DFT results

We ran r²SCAN on Sr2NiGa5Si [Pmmn] and found that its net moment is 0.00 μB per atom. When GeTaW$_2$ [#123] is calculated with r²SCAN, the energy of formation is -0.07 eV per atom. We ran r²SCAN+rVV10 on AgAsMg [#62] and found that its net moment is 0.00 μB per atom. When CdS$_4$Y$_2$ [#119] is calculated with r²SCAN, the energy of formation is -1.90 eV per atom. We ran r²SCAN on VSb2O4 [P42/mbc] and found that its net moment is 0.00 μB per atom. We ran r²SCAN on a (10$\bar{1}$4)-oriented C$_2$Ca$_2$Te surface [#166] and found that its ionization potential is 4.31 eV. We ran r²SCAN on AlBa$_2$N$_3$Ni [#61] and found that its density is 5.21 g/cm³, its energy above competing phases is 34 meV/atom and its cohesive energy is 4.70 eV/atom. When GdBiO3 [P63/mmc] is calculated with r²SCAN, the energy of formation is -2.34 eV per atom.